According to r2SCAN+rVV10, Bi₄SiTe₇ (No. 164) has a heat of formation of -0.2 eV/atom.
According to r²SCAN, β-MoNi₄ has an rms thermal displacement of Mo atoms parallel to c at 298 K of 0.055 angstrom, an rms thermal displacement of Mo atoms normal to the c axis at 298 K of 0.057 angstrom, an rms thermal displacement of Ni atoms parallel to c at 298 K of 0.064 angstrom and an rms thermal displacement of Ni atoms normal to the c axis at 298 K of 0.064 angstrom.
According to r2SCAN + spin-orbit coupling, holes in Ag2Se (P212121) (remark: The undoped crystal's own electrons and holes change the coefficient by 10 μV/K or more up to 10²⁰ per cm³ at 300 K, up to 10²⁰ at 600 K and up to 10²¹ at 900 K, and the second set's often at heavier doping and lower temperature too. Those values, of which some even have their sign reversed, hang on the overlap, and on giving electrons and holes the same relaxation time. r2SCAN can close a real gap. HSE06 gives these bands no gap) has a thermoelectric power at 600 K and a carrier density of 1e+18 cm⁻³ of -34 μV K⁻¹, a thermoelectric power at 600 K and a carrier density of 1e+19 cm⁻³ of -25 μV K⁻¹, a thermoelectric power at 600 K and a carrier density of 1e+20 cm⁻³ of 70 μV K⁻¹ and a thermoelectric power at 600 K and a carrier density of 1e+21 cm⁻³ of 122 μV K⁻¹.
At the r2SCAN+U level, Cs₂TlFeF₆ (No. 225) shows a one-dimensional rms displacement of Cs atoms at 0 K of 0.050 angstrom, a one-dimensional rms displacement of Tl atoms at 0 K of 0.040 angstrom, a one-dimensional rms displacement of Fe atoms at 0 K of 0.043 angstrom and a one-dimensional rms displacement of F atoms at 0 K of 0.088 angstrom.